We ran PBEsol on polar orthorhombic (Pca21) Hf0.5Zr0.5O2 ((101) film at +2% biaxial strain, one quasi-random Hf16Zr16O64 cell, single domain, axis 1 the long one and 3 along the polarization as counted from fluorite) (remark: not checked against measurements) and found that its out-of-plane d33,f of a substrate-clamped film is -2.57 pm/V.
When the bound O–vacancy pair, with the vacancy on the Al site, in RhAl [No. 221] is calculated with r2SCAN (remark: not checked against measurements), the log10 of the vacancy concentration per host atom required to trap 50% of the O at 100 °C is -3.8, the log10 of the vacancy concentration per host atom required to trap 50% of the O at 400 °C is -2.6 and the log10 of the vacancy concentration per host atom required to trap 50% of the O at 800 °C is -2.1.
We ran ωB97X-D3(BJ) on gaseous B2Br4 (name: diboron tetrabromide) and found that its B-Br bond distance is 1.895 Å and its boron–boron distance is 1.673 Å.
We ran HISS on a Si dangling bond (backed by three Si, a centre of the Pb family) with added OH near the interface of Si4O5N2 on Si(001) (0.9 Å into the Si from interface 1) (remark: one site in one model; shallow levels aren't counted; a lower structure may be missing) and found that its defect charge stable across the Si bandgap is 0.00 e.
We ran transition-state theory on optB88-vdW//r2SCAN+rVV10 on bis(ethylcyclopentadienyl)ruthenium adsorbed on a full inhibitor layer of bis(dimethylamino)dimethylsilane (bound by SiMe2(NMe2)2 + H* → SiC4H12N* + C2H7N; 2.1 per nm²) on a-SiO2 with an OH site density of 4.1 sites/nm² (1.45 nm² cell) (remark: not checked against measurements; one patch of a glass that a learned potential made; the slab has a lower form; with estimated vibrations) and found that its activation energy for molecular desorption from the Arrhenius equation at 250 °C is 0.99 eV, its log10 of the first-order rate constant for molecular desorption in s⁻¹ at 150 °C is 6.4, its log10 of the first-order rate constant for molecular desorption in s⁻¹ at 250 °C is 8.7 and its log10 of the first-order rate constant for molecular desorption in s⁻¹ at 350 °C is 10.2.
We ran transition-state theory on HSE06-D3(BJ)//r2SCAN+rVV10 on the reaction O-H* + Hf(NMe2)4 → O-Hf(NMe2)3* + HNMe2 (Hf(NMe2)4 = tetrakis(dimethylamido)hafnium) at a full inhibitor layer of (dimethylamino)trimethylsilane (bound by SiMe3(NMe2) + H* → SiC3H9* + C2H7N; 2.0 per nm²) on β-Si3N4(0001) surface with OH and NH densities of 6.0 and 6.0 nm⁻², respectively (1.50 nm² cell, gas at 10 Pa) (remark: not checked against measurements; from a constrained structure, not a true saddle; the slab has a lower form; with estimated vibrations) and found that its Arrhenius parameter Ea for the rate constant from the adsorbed state at 250 °C is 1.27 eV, its log10 of the surface reaction rate constant relative to the adsorbed state, k in s⁻¹, T = 250 °C is 0.1, its log10 of the back-reaction rate constant in s⁻¹ at 250 °C is 11.4 and its lg of the reactive collision probability at the surface at 250 °C is -14.3.
When gaseous PHMe (name: hydrido(methyl)phosphorus) is calculated with B2GP-PLYP-D3(BJ)//ωB97X-D3(BJ) (remark: not checked against measurements), the vertical ionization energy is 8.84 eV, the adiabatic IE is 8.69 eV, the electron affinity at the fixed neutral geometry is 0.69 eV, the AEA is 0.76 eV and the VDE (anion) is 0.77 eV.
We ran optB88-vdW//rev-vdW-DF2 on the reaction Ti(CH3)Cp2* → TiCp2* + CH3* on Al-terminated Al3Ti(110) (remark: the same calculation in rev-vdW-DF2 missed its lab check; only an estimate, as no saddle converged; the top lies below the separated reactants or products) and found that its transition-state energy relative to the adsorbed reactant is 0.20 eV.
When a silicon atom occupying a hafnium lattice site paired with interstitial oxygen in monoclinic HfO2 [No. 14] (charge -1, spin 1/2, about C1 symmetry, nucleus: O with 3 Hf at 2.00 to 2.14 Å and 1 O at 2.26 Å, 3.64 Å from the atom with the most spin) is calculated with r2SCAN on HSE06 geometries (remark: this charge is never the stable one; in a test radical the isotropic part was over 25% off the all-electron value), the ¹⁷O Fermi contact term is -8.34 MHz and the anisotropic ¹⁷O hyperfine coupling constant b (A∥ = a + 2b) is -7.40 MHz.
We ran rev-vdW-DF2 on HfCp(NMe2)3 adsorbed on TiN(111), with a full layer of O in the places of the next N (coverage 0.68 per nm², intact) (remark: an idealized termination; a bond of the surface opens) and found that its shortest bond from adsorbate N to surface Ti is 2.06 Å.
We ran r2SCAN+rVV10 on a lone W adatom on an Mn-doped W(110) surface (1/4 of top-layer sites substituted) (remark: not checked against measurements; the added element's arrangement is assumed) and found that its lowest hopping diffusion barrier is 0.947 eV and its barrier for replacement of a surface-layer atom by the adatom (exchange process) is 2.740 eV.
We ran r2SCAN on a Ga atom (bonded to 4 O; 3.18 Å from the defect) at an O vacancy (charge +2; the missing O was bonded to 1 In, 1 Ga and 1 Zn; nearest metals Zn at 2.2 Å, Ga at 2.5 Å, In at 2.7 Å, Ga at 3.2 Å and In at 3.4 Å) in non-crystalline InGaZnO4 formed by cooling at 3 kelvin per picosecond (remark: not checked against measurements; a learned potential made the glass; without the cell's charged background, about 0.2 eV higher per unit of positive charge; with the core hole its sign may differ) and found that its initial-state ΔBE(Ga 1s) vs. the Ga mean in the defect-free film is 0.12 eV and its initial-state Ga 1s core-level shift (CLS) from the same atom's binding energy in the pristine structure is 0.15 eV.
When F substituting for one Cu atom at a depth of 3.7 Å in Cu(110) is calculated with RPBE on rescaled rev-vdW-DF2 geometries (remark: the same calculation in rev-vdW-DF2 missed its lab check on pure metals), the incorporation energy of F in place of Cu (F supplied by gaseous HF minus ½ H2, displaced atom going to crystalline Cu) is 2.08 eV.
When Ta solute atom at an Ir lattice site, coherent TB on (111), in Ir [No. 225] is calculated with PBEsol on r2SCAN geometries (remark: not checked against measurements; the reference site may not be converged), the ΔE_seg (site adjacent to the fault plane, nearest position, negative = segregation favored) is -0.107 eV and the E_seg at the most stable site near the fault, negative for binding is -0.155 eV.
When the Σ3 (22-1)/(001)[1-10] asymmetric tilt grain boundary in rock-salt TaC is calculated with r2SCAN, the nearest-neighbor C-C distance (shortest) is 1.53 Å, the nearest-neighbour C–Ta spacing (minimum) is 2.08 Å and the nearest-neighbor Ta-Ta distance (shortest) is 2.61 Å.
When the etch step (*Si)SiCl3 + *Si-Cl → *Si-*Si + SiCl4(g) (SiCl4 leaving, with a neighbour's Cl; once the site has reacted with 2 Cl2) on dimer-reconstructed Si(100)-(2×1) surface with each dimer atom capped by one Cl (1.18 nm² cell) is calculated with HSE06-D3(BJ)//r2SCAN+rVV10 with a ωB97M-V cluster correction (remark: r2SCAN+rVV10 missed its lab check on desorption; includes the strain of a crowded layer), the energy change of reaction through to fully separated products is -0.24 eV.
We ran r2SCAN+rVV10 on a theta-Al2O3 (001) slab model (space group C2/m, 5 cation layers, no substrate) (indexed on a 11.8 × 2.9 × 5.6 Å cell, bare) (remark: not checked against measurements) and found that its effective coordination number in cation layer 1, counted from the surface with the higher vacuum level is 3.9, its effective coordination number in cation layer 2, counted from the surface with the higher vacuum level is 4.8, its effective coordination number in cation layer 3, counted from the surface with the higher vacuum level is 4.9, its effective coordination number in cation layer 4, counted from the surface with the higher vacuum level is 4.4 and its effective coordination number in cation layer 5, counted from the surface with the higher vacuum level is 3.9.
We ran r2SCAN-D4//ωB97X-D3(BJ) on gaseous SF3Br (name: bromotrifluorosulfur) (remark: not checked against measurements) and found that its vertical ionization energy is 11.34 eV, its electron affinity at the fixed neutral geometry is 1.03 eV, its AEA is 2.61 eV and its VDE (anion) is 3.52 eV.
We ran ωB97M-V//ωB97X-D3(BJ) on the gas-phase dissociation Al(NMe2)2 → Al(NMe2) + NMe2 (remark: not checked against measurements) and found that its ΔE_diss(0 K) is 1.80 eV.
When an In atom (bonded to 6 O; 3.32 Å from the defect) at interstitial H (charge -1; as a hydroxyl; nearest metals Zn at 2.5 Å, In at 2.6 Å, In at 2.6 Å, In at 3.0 Å and In at 3.3 Å) in amorphous mixed oxide of indium, gallium and zinc in the atomic proportions 10:1:1 is calculated with HSE06 on r2SCAN geometries (remark: such values missed their lab check, which had only other elements; a learned potential made the glass; it may ionize in a larger cell; metals trap two of the electrons, and in HSE06 such forms are almost never as stable as charge +1; the sign means little, as η is near 1), the ¹¹⁵In quadrupolar coupling constant C_Q is 206 MHz.
When arsenic at a substitutional site paired with the hydrogen interstitial in diamond (C) (in its lowest form at each charge) is calculated with HSE06 (remark: the pair may not be bound), the ε(+1/0) − E_VBM at ΔV/V = -1.5% (hydrostatic) is 2.337 eV, the ε(+1/0) − E_VBM at ΔV/V = +1.5% (hydrostatic) is 2.497 eV, the Ev-referenced +1/0 charge-state transition energy at -2% biaxial strain in the (001) plane, most favourable orientation is 2.243 eV, the Ev-referenced +1/0 charge-state transition energy at +2% biaxial strain in the (001) plane, most favourable orientation is 2.419 eV, the (+1/0) charge transition level above the VBM at -1% strain under uniaxial stress along [110], most favorable defect orientation is 2.364 eV and the (+1/0) charge transition level above the VBM at +1% strain under uniaxial stress along [110], most favorable defect orientation is 2.479 eV.
We ran a collision-limit estimate on ωB97M-V//PBE0-D3(BJ) on the gas-phase reaction Ge(NMe2)3(OH) → Ge(NMe2)2(OH) + NMe2 (remark: not checked against measurements) and found that its log10(k∞,max/s⁻¹) at 200 °C is -13.5, its log10(k∞,max/s⁻¹) at 300 °C is -7.6 and its log10(k∞,max/s⁻¹) at 400 °C is -3.4.
When (In, Nb)-codoped t-HfO2 (P42/nmc) with dopants on 3.12% and 3.12% of cation sites, respectively (stress-free, one quasi-random Hf30InNbO64 cell) is calculated with HSE06 (remark: not checked against measurements; the tetragonal cell is distorted, and is tetragonal only on average), the mean optical dielectric constant is 4.46.
We ran r2SCAN on an O atom (bonded to 2 Ga and 1 Zn; 3.45 Å from the defect) at interstitial H (charge -1; as H on metal; nearest metals In at 1.8 Å, Ga at 2.2 Å, Ga at 2.7 Å, Zn at 3.1 Å and In at 3.1 Å) in amorphous mixed oxide of indium, gallium and zinc in the atomic proportions 1:2:1 (remark: not checked against measurements; a learned potential made the glass; usually not the lowest form at this charge; without the cell's charged background, about 0.2 eV higher per unit of positive charge; with the core hole its sign may differ) and found that its initial-state ΔBE(O 1s) vs. the O mean in the defect-free film is 0.09 eV and its initial-state O 1s core-level shift (CLS) from the same atom's binding energy in the pristine structure is -0.04 eV.